First-principles data

1. Ca at the coincidence interface of Cu(111) with bcc Ta(110), one solute atom per 0.78 nm², matched at 14:10 surface cells, rotated by 10.2°, Ta strained by 3.1% and -2.7%: r2SCAN (remark: not checked against measurements; an idealized interface, with no sites tried inside the Ta; the conductor would break within itself first) solute energy on the Ta cleavage surface minus that on a substitutional site in bulk Cu (negative means segregation) -2.44 eV
2. Cl on O's site in amorphous InGaZnO4 (cooled at 270 K/ps): HSE06 (relaxed in HSE06) (remark: a learned potential made the glass; not checked against measurements; some of its traps are shallow in r2SCAN, and may ionise in a larger cell) SD of the (+1/-1) CTL over sites 0.19 eV
3. bare Ru(0001), band of the symmetric Si-Cl stretch of Cl bonded to Ru and Si (mixed with the Ru-Si stretch of Si bonded to three Cl and Ru; one mode per cell) at the reacting site after the step SiCl4 → SiCl3* + Cl*, 1.0 nm² cell: rev-vdW-DF2 (remark: such values missed their lab check in r2SCAN+rVV10; the product may have lower forms) harmonic frequency 390 cm⁻¹
4. surface-hydroxylated m-HfO$_{2}$(001) (7.6 OH_br/nm²), reacted Zr(NMe2)4 (turned into C8H26N4Zr (with H2 from the slab, on O)), coverage 0.95 per nm²: r2SCAN on r2SCAN+rVV10 geometries (remark: other products may be lower) ΔE$_{vac}$ relative to the adsorbate-free surface -1.30 eV
5. interstitial O near the SiO$_{2}$/4H-SiC interfaces on both polar faces, 2.2 Å into the 4H-SiC from interface 2, the C face, (000-1), of 4H-SiC against SiO2, bonded to 3 Si at charge +2, bonded to 1 C + 2 Si at charge -2: TASK (remark: one site in one model; a metastable level in HSE06; involves a charge that breaks a bond of the interface's own; the same calculation in HSE06 missed its lab check) E$_{t}$ − E$_{v}$ (0/-1), 4H-SiC 2.47 eV, E$_{t}$ − E$_{v}$ (-1/-2), 4H-SiC 2.65 eV
6. second transition structure in the reaction where the H$_{2}$F$_{3}$⁻ anion cleaves the Si–N bond of Si(NH$_{2}$)$_{2}$(OH)–NH$_{2}$ (a molecular model of silicon nitride) in water, 3 further explicit waters, etchant at 1 mol/L, associative path; at this point: Si-N breaks: B3LYP-D4/C-PCM silicon–nitrogen separation along the bond to the leaving group 2.914 angstrom, imaginary-mode frequency ν$_{i}$ (magnitude) 75 cm⁻¹
7. cubic titanium(III) nitride (Fm$\bar{3}$m, #225), (100) cleavage through a layer of substitutional Pt on Ti sites, 2.79 Pt per nm² or 1 per 4 primitive cells of the plane, neutral cell, cut between atomic planes 2.12 Å apart, with Ti and N outermost on both sides, with Pt on the relaxed surface after cleaving: r2SCAN q$_{Bader}$(Pt) 0.52 e, minimum Pt-N distance 2.181 angstrom, z(Pt) − z(topmost host atom) 0.29 angstrom
8. (110) face of GaAs whose topmost Ga atoms each carry one OH and whose topmost As atoms each carry one H, gain peak (mostly the O-H stretch of weakly hydrogen-bonded OH bonded to Ga) in the infrared difference spectrum (after less before, reacting groups only, field normal to the surface, 20 cm-1 line width) of the step O-H* + SiMe3(NMe2) → O-SiMe3* + HNMe2, 1.4 nm² cell: r2SCAN+rVV10 (remark: the product may have lower forms) harmonic frequency 3769 cm⁻¹
9. Hf on Si's site near the interface of monoclinic HfO2(001) on amorphous SiO2, 1.6 Å into the amorphous SiO2 from interface 2, at a site bonded to 4 O: HISS (remark: one site in one model; includes a wider rearrangement of the stack; its depth differs with its charge; the same calculation in HSE06 missed its lab check) trap energy above the monoclinic HfO$_{2}$ valence band, +1/0 transition 0.11 eV
10. first intermediate in the aqueous cleavage of the Si-Si bond of Si(OH)3-Si(SiH3)2GeH3 (a cluster model of SiGe) by F⁻, 3 further explicit waters, etchant at 1 mol/L, associative path; at this point: adduct: ωB97M-V/SMD//B3LYP-D4 Wiberg bond index of the Si–Si bond to the leaving group 0.81, intrinsic atomic orbital (IAO) charge on the Si center 1.61 e, partial charge on the leaving silicon from intrinsic atomic orbital analysis -0.23 e, Wiberg index of the Si–F bond just formed 0.44
11. In-Ga-Zn oxide (amorphous, 1:4:1 metal atomic ratio), Ga atom (bonded to 4 O; 2.93 Å from the defect) at an O vacancy holding two H (charge +2; as one H on metal and a hydroxyl; the missing O was bonded to 2 Ga and 1 Zn; nearest metals Ga at 1.9 Å, Ga at 2.2 Å, Zn at 2.6 Å, Ga at 3.0 Å and Ga at 3.6 Å): HSE06 on r2SCAN geometries (remark: such values missed their lab check; a learned potential made the glass) ⁷¹Ga quadrupolar coupling constant C_Q 21.3 MHz
12. β-trisilicon tetranitride, $\mathrm{Al_{Si}}$-$\mathrm{C_{Si}}$ pair, net spin 1 μB at charge -2 and 0 μB at charge -3: r2SCAN (remark: the pair isn't bound at some charges; such values missed their lab check) emission FWHM at 0 K for hole capture in charge state -3 0.78 eV
13. BaF2(111), reaction Ba* + CO(g) → Ba(CO)* at a top Ba atom (originally bonded to 7 F), 1.48 nm² cell: rev-vdW-DF2//r2SCAN+rVV10 (remark: not checked against measurements) reaction energy of the ligand's uptake -0.16 eV
14. interstitial H near the interface of ZrO$_{2}$/SiO$_{2}$ on Si(001), 0.7 Å into the amorphous SiO2 from interface 2, the first interface of SiO2 with ZrO2, bonded to 1 O at charge +1, bonded to 1 Zr at charge -1, Fermi level at the VBM of Si, against H2 molecules: HISS (remark: one site in one model; the H stays a proton, with its electrons on the stack's own atoms; not checked against measurements) formation energy, charge state 0 2.14 eV
15. amorphous ternary oxide containing gallium and zinc in a mole ratio of 1 to 5, O atom (bonded to 1 Ga and 2 Zn at 1.80 to 1.91 Å), defect-free, quenched sample 3: r2SCAN (remark: such values missed their lab check; a learned potential made the glass; the sign means little, as η is near 1) nuclear quadrupole coupling constant C_Q of ¹⁷O -4.44 MHz, quadrupolar asymmetry 0.92
16. In-Ga-Zn oxide (amorphous, 2:1:3 metal atomic ratio), O atom (bonded to 3 In and 1 Ga; to 2 In, 1 Ga and 1 Zn without the defect; 2.17 Å from the defect) at an O vacancy holding one H (charge -1; as H on metal; the missing O was bonded to 2 In and 1 Ga; nearest metals Ga at 2.0 Å, In at 2.4 Å, In at 2.4 Å, Zn at 3.1 Å and Ga at 3.1 Å): LAK on r2SCAN geometries (remark: such values missed their lab check; a learned potential made the glass; it may ionize in a larger cell; metals trap two of the electrons, and in HSE06 such forms are almost never as stable as charge +1; includes a lasting rearrangement of the glass) nuclear quadrupole coupling constant C_Q of ¹⁷O -2.17 MHz
17. short-circuited SrNbO$_{3}$(001)/wurtzite GaN(0001)/SrNbO$_{3}$(001) capacitor with NbO$_{2}$-terminated electrodes, 8 cation planes thick, cubic perovskite SrNbO3 strained to fit the film, single domain: PBEsol with a finer k-mesh on r2SCAN+rVV10 geometries (remark: the same calculation in r2SCAN+rVV10 missed its lab check; an interface reacted; sensitive to the k-mesh; includes any change in the interface's bonding) n-type SBH difference between polarization states (away from minus toward the electrode) -0.13 eV
18. wurtzite aluminium nitride, $\mathrm{Ge_{Al}}$-$\mathrm{Zn_{Al}}$ pair, in its lowest form at each charge: DD-r2SCAN (remark: not checked against measurements) E(+1/0) - E$_{VBM}$ 0.91 eV, pressure coefficient of ε(+1/0) − E$_{V}$ -4 meV/GPa, pressure coefficient of the depth of the (+1/0) charge transition level below the conduction band edge 47 meV/GPa
19. aqueous cleavage of the Si-O bond of Si(OH)-O at a corner of the cube Si8O12, whose other corners bear H (a cluster model of SiO2) by H3PO4, 3 further explicit waters, etchant at 1 mol/L, associative path: r2SCAN-D4/SMD//B3LYP-D4 (remark: this method missed its lab check) Gibbs free energy of the product complex relative to the separated reactants at 25 °C 18.0 kJ/mol
20. non-crystalline In$_{2}$O$_{3}$, O atom (neighbours In at 2.12 Å (which has 5 O), In at 2.13 Å (5 O), In at 2.16 Å (4 O); 2.64 Å from the defect) at interstitial H (charge -1; as H on metal; nearest metals In at 1.9 Å, In at 2.0 Å, In at 2.8 Å, In at 3.0 Å and In at 3.3 Å): r2SCAN (remark: not checked against measurements; a learned potential made the glass; usually not the lowest form at this charge; without the cell's charged background, about 0.2 eV higher per unit of positive charge; with the core hole its sign may differ) initial-state oxygen 1s core-electron binding energy minus its mean value in the film without defects -0.46 eV, initial-state chemical shift of the O 1s XPS binding energy from the same atom's defect-free value -0.83 eV
21. (001)-oriented polar orthorhombic Hf$_{0.5}$Zr$_{0.5}$O$_{2}$ (space group Pca2_1) between short-circuited tantalum-terminated TaN(111) electrodes, 8 cation planes thick, ordered alloy, rock-salt TaN strained to fit the film, abrupt single-domain model, polarization counted from cubic fluorite, with 1/2 H added for each outermost cation at its top interface: TASK on r2SCAN+rVV10 geometries (remark: not checked against measurements; an electrode reconstructed) ΔΦ$_{Bn}$ (mean of top and bottom interfaces, up minus down polarization) -0.47 eV
22. clean Ge(001)-2x1, neutral Se atom on Ge's site, 1.28 nm² cell: RPBE//r2SCAN+rVV10 (remark: r2SCAN+rVV10 missed its lab check; includes a rearrangement of the surface; may include the trapping of the dopant's carrier; the dopant has lost some of that site's bonds) energy change on moving the atom from the ninth to the fourth layer, beneath a dimer row -1.00 eV
23. near-interface N_O plus H in an a-SiO$_{2}$/a-InGaZnO$_{4}$ stack, 6.3 Å into the amorphous InGaZnO4 from interface 2: TASK (remark: one site in one model; an unsure charge correction; the same calculation in HSE06 missed its lab check) +2/0 trap level above the valence band edge of amorphous InGaZnO$_{4}$ 1.01 eV
24. glassy La$_{2}$Si$_{2}$O$_{7}$, reaction La-O + NH3 → La-NH2 + H-O of one molecule with one La-O bond, at the bond with the lowest transition state found: r2SCAN on r2SCAN+rVV10 geometries (remark: barely checked against measurements; a learned potential made the glass; probably about 0.2 eV too low, to judge by coupled cluster on molecules; the search is unsure in glasses with a metal; the attacked bond doesn't fully break) energy barrier relative to the most stable pre-reaction complex at the bond 1.07 eV